monoclinic In2Ga3P2Sb3 [#8], indium-site cadmium (CdIn) (next to 2 P and 2 Sb), 1 out of 6 / LDA (remark: doubtful: it includes the strain energy of another functional's geometry) / substitution energy E_sub 0.36 eV
tetragonal CdIn2O4 [#141], indium-site chromium (CrIn), 1 out of 8 / r²SCAN / total spin moment ms of the cell 3 μ_B / largest local magnetic moment (spin contribution) 2.622 μ_B
(10-11)-oriented rhombohedral Pt3Zn2 surface [#166], 4.8 Å thin film / r²SCAN / workfunction 4.84 eV
YMn2Si2 [I4/mmm], Mo substituting for Mn, 1 in 10 / SCAN+rVV10 / density of states within about 0.4 eV of the Fermi energy 0.496 states/eV per atom / spin polarization near the Fermi level -17.23 % / total spin moment ms of the cell 18.86 μ_B / largest local magnetic moment (spin contribution) 2.548 μ_B
orthorhombic Ga5PAs3Sb [#44] / r²SCAN / CBM effective mass 0.06 m_e
tetragonal RbNaMg2P2 [#99], rubidium-site strontium (SrRb), 1 out of 8 / PET-OMat-S (machine-learned potential) / substitution energy E_sub -0.68 eV
monoclinic Au6In3Sb2 [#14] / GGA-PBEsol (remark: without LO-TO splitting) / highest phonon wavenumber at q = 0 (without LO–TO splitting) 162 cm^-1
trigonal RbGaSbH [#156], antimony-site bismuth (BiSb), 1 out of 9 / HSE06 (remark: doubtful: it includes the strain energy of another functional's geometry) / substitution energy E_sub 0.33 eV